DFT results

Compound & Symmetry & Method & Direct absorption onset at α = 1 μm⁻¹ [eV] & Calculated onset–gap separation (E_onset − E_gap) [eV] & Direct absorption onset at α = 10 μm⁻¹ [eV] & Direct absorption coefficient at 589 nm [per μm] & Photovoltaic efficiency limit of a 0.5 μm film from direct optical transitions [%] \\
\hline
hexagonal Mg2Mo3O8 & P6_3mc & r²SCAN+U shifted to the HSE06 gap & 2.98 & 0.00 & 3.03 & 0.00 & 4.8 \\
tetragonal MgB2O(OH)6 & P4_2/n & r²SCAN shifted to the HSE06 gap & 7.99 & 0.39 & 8.88 & 0.00 & 0.0 \\